{"compound": "(11-20) In4NP3 surface", "space_group": "R3m", "system": "4.1 Å thick film", "method": "PBE", "surface energy [J/m2]": 0.38}
{"compound": "(100) ordered Na0.5Li0.5C surface", "space_group": "Imm2", "system": "8.1 Å thick film", "method": "PBEsol", "remark": "doubtful: it includes the strain energy of another functional's geometry", "surface energy [J/m2]": 0.28}
{"compound": "Pb5S4Se", "space_group": "R-3m", "system": "(11-20) surface, 8.4 Å film", "method": "LDA", "remark": "doubtful: it includes the strain energy of another functional's geometry", "surface energy [J/m2]": 0.55}
{"compound": "layered hexagonal AlN", "space_group": "P63/mmc", "system": "(10-10) surface, 5.7 Å film", "method": "MACE-MPA-0 (machine-learned potential)", "surface energy [J/m2]": 1.69}